{"formula": "Al on In's site near the interface of amorphous Al2O3 on bixbyite In2O3(001)", "case": "3.7 Å into the bixbyite In2O3 from interface 1", "xc": "hybrid DFT (HSE06)", "remark": "one site in one model; shallow levels aren't counted", "charge state q of lowest formation energy for E_F from VBM to CBM of bixbyite In2O3 [e]": 0.00}